[r²SCAN] copper [Fm-3m], W_Cu + O_i defect complex, 108-site supercell, 3.11 Å apart, sharing 3 host neighbours, O beside 6 Cu: nearest O–Cu separation = 1.97 Å